First-principles data

1. α-cristobalite SiO2(101) with 4.9 single silanols per nm², reaction O-Zr(NMe2)3* + OH → O-Zr(NMe2)2(NMeCH2)* + H2O (hydrogen abstraction by a radical; following O-H* + Zr(NMe2)4 → O-Zr(NMe2)3* + HNMe2; the grafted Zr is bonded to one O and one OH of the surface), 1.63 nm² cell: ωB97M-V//r²SCAN+rVV10 (remark: not checked against measurements; no saddle was found; the starting surface has a lower form) overall reaction barrier, maximum energy rise from any state to a subsequent state, including product desorption 0.21 eV
2. interstitial N at the Σ5 (310)[001] symmetric tilt grain boundary in bcc Mo, one N atom per 0.31 nm² of boundary, pulled along its normal at 0 K with the lateral lattice held, 52-site bicrystal 5.2 Å across at its narrowest with boundaries 13 Å apart, strain counted from the clean bicrystal's length, tension positive: r2SCAN (remark: not fully relaxed) stress along the loading direction at 15% strain 15.6 GPa
3. 4H-carborundum (P6<sub>3</sub>mc), S<sub>C</sub>-Si<sub>C</sub> complex, 4H polytype, charge 0, C1 symmetry, local vibrational mode: the highest of 3, in a phonon gap: r2SCAN (remark: its lab check passed, but had no case like this) change in harmonic wavenumber when the defect's silicon-28 atom is replaced by silicon-30 -11.1 cm^-1
4. α-aluminum(III) oxide (R-3c), F<sub>O</sub>-Zn<sub>Al</sub> complex, charge -1, spin 1/2, about C1 symmetry, nucleus: Al with 5 O at 1.81 to 2.02 Å and 1 F at 2.10 Å, 2.84 Å from the atom with the most spin: PBEsol on HSE06 geometries (remark: this charge is never the stable one) quadrupole coupling constant C<sub>Q</sub>(²⁷Al) -5.87 MHz, Voronoi spin population of the atom 0.032 electrons
5. reaction SiH3CH3* → CH3* + SiH3* on Ni/Si-terminated NiSi(111) precovered with 1.9 (EtCp) per nm², 1.54 nm² cell: harmonic transition-state theory on RPBE//rev-vdW-DF2 (remark: only an estimate, as no saddle converged) base-10 logarithm of the per-site reverse rate constant in s⁻¹ at 300 °C and unit coverages -9.1, log10 of the probability of reaction per impinging gas molecule at 300 °C, provided the layer does not block it -17.6
6. Ge(100)-(2×1):H with one H per dimer atom, etch step (*Ge)2(*GeH)GeCl + HCl(g) → (*Ge)2GeCl2 + *GeH2 (HCl breaking the Ge-Ge dimer bond), 1.28 nm² cell: HSE06-D3(BJ)//r²SCAN+rVV10 with a ωB97M-V cluster correction (remark: r2SCAN+rVV10 missed its lab check on barriers) reaction barrier measured from the adsorbed initial state 1.76 eV, saddle-point energy relative to the separated-reactant asymptote 1.52 eV, reverse barrier height 1.64 eV
7. hydroxylated monoclinic HfO2(001), with 7.6 bridging OH per nm², band of the Hf-O stretch of OH bonded to two Hf (mixed with the antisymmetric Hf-O stretch of O bonded to three Hf; bend of OH bonded to two Hf; one mode per cell) at the reacting site before the step O-H* + (O)2HfCl2* → (O)3HfCl* + HCl (earlier: HfCl4 binds at O-H and loses Cl as HCl, then the grafted group loses Cl as HCl to another O-H; one surface proton had also moved), 1.1 nm² cell: PBEsol bond length averaged over the stretching bonds 2.121 Å
8. Ta (elemental tantalum) (P4<sub>2</sub>/mnm), Li<sub>i</sub> diffusion: optB86b-vdW on r²SCAN geometries (remark: not checked against measurements) formation energy of the highest transition state for Li migration, referenced to bulk Li 3.73 eV
9. glassy InGaZnO<sub>4</sub>, reaction Ga-O + NH3 → Ga-NH2 + H-O of one molecule with one Ga-O bond, at one 2 Å bond picked for a low transition state, with the attacked Ga bonded to 5 O, and the leaving O to 2 Ga and 2 In at angles of 93°, 100° and 121° to the bond: r²SCAN on r²SCAN+rVV10 geometries (remark: the same calculation in r2SCAN+rVV10 missed its lab check on reaction energies; a learned potential made the glass; other bonds change too; the search is unsure in glasses with a metal; the attacked bond doesn't fully break) E(product) − E(empty glass) − E(free molecule) 0.47 eV
10. monoclinic (P21/c) HfO<sub>2</sub> where La and Si occupy 12.5% and 6.25% of the cation sites and compensating vacancies occupy 3.12% of the O sites, stress-free, one quasi-random Hf26La4Si2O62 cell: HSE06 (remark: not checked against measurements; the monoclinic phase is strongly distorted; a more distorted form of the stress-free monoclinic phase is lower) ⟨ε<sub>∞</sub>⟩ 4.10
11. uncovered (0001) face of cobalt, Hf atom (bonded to 10 C and 2 Cl, and to 2 Co of the surface) of intact adsorbed HfCp2Cl2, coverage 1.19 per nm²: RPBE ΔSCF on r²SCAN+rVV10 geometries (remark: not checked against measurements; less sure for a transition metal in a compound) core-level Hf 4f7/2 binding-energy shift (relative to Hf bonded to 2 Cl and 10 C in gaseous HfCp2Cl2, after adding the adsorbate-free surface's work function) -0.86 eV
12. Al3Ir (P63/mmc), free-standing 1.49 nm thick (11-20) film, 7 atomic layers, 300 K, current along [1-100]: RPBE on rescaled r²SCAN geometries (remark: not checked against measurements) width-normalized ballistic conductance at ΔE<sub>F</sub> = -0.2 eV 6.06 G₀/nm, width-normalized ballistic conductance at ΔE<sub>F</sub> = -0.1 eV 6.75 G₀/nm, width-normalized ballistic conductance at ΔE<sub>F</sub> = +0.1 eV 6.58 G₀/nm, width-normalized ballistic conductance at ΔE<sub>F</sub> = +0.2 eV 6.30 G₀/nm